PET-OMat-S (machine-learned potential) predicts that NiAg4Al5 (space group P3m1) has an elastic constant C44 of 1.87 GPa and a Poisson's ratio (Voigt–Reuss–Hill average) of 0.447.
r²SCAN gives Li10SiP2Se12 (space group P42mc) (-1% [100] uniaxial strain) a strain energy of 0.189 meV atom⁻¹ and a uniaxial stress (tension positive) of -0.266 GPa.
GGA-PBEsol gives PbHg2Zn3Se6 (space group Pmm2) a hole effective mass mh* harmonically averaged over directions of 0.831 m_0 and a median optical excitation energy of 3.699 eV.
r²SCAN predicts that Zn5CdS2Se4 (space group P1) has a hole effective mass mh* harmonically averaged over directions of 0.315 m_0.